First-principles data

H_i in a-In-Hf-O (In:Hf = 5:1), mean over samples by HSE06 (relaxed in HSE06) + transition-state theory with r2SCAN prefactors (remark: a learned potential made the glass; the activation energy is too high, to judge by measurements on In-Ga-Zn oxides) -> effective activation energy of defect diffusion, charge state +1, 100 to 400 °C 1.25 eV
hydrogen interstitial (H_i) in a-In-Si-Zn-O with In:Si:Zn = 3:1:2, structure 2, 145 atoms per cell by HSE06 + transition-state theory with r2SCAN prefactors (remark: a learned potential made the glass; the activation energy is too high, to judge by measurements on In-Ga-Zn oxides) -> effective activation energy of defect diffusion, charge state +1, 100 to 400 °C 1.30 eV, log10 of the frequency factor D_0 for diffusion in cm²/s, charge +1, 100–400 °C -1.6
hydrogen interstitial (H_i) in a-In-Ga-Sn-O with In:Ga:Sn = 4:1:1, structure 6, 155 atoms per cell by HSE06 + transition-state theory with r2SCAN prefactors (remark: a learned potential made the glass; the activation energy is too high, to judge by measurements on In-Ga-Zn oxides) -> effective activation energy of defect diffusion, charge state +1, 100 to 400 °C 1.54 eV, log10 of the frequency factor D_0 for diffusion in cm²/s, charge +1, 100–400 °C -0.7
H_i in a-In-W-O (In:W = 14:1), structure 4, 156 atoms per cell by DD-PBE0 + transition-state theory with r2SCAN prefactors (remark: a learned potential made the glass; the activation energy is too high, to judge by measurements on In-Ga-Zn oxides) -> effective activation energy of defect diffusion, charge state +1, 100 to 400 °C 1.01 eV, log10 of the frequency factor D_0 for diffusion in cm²/s, charge +1, 100–400 °C -2.5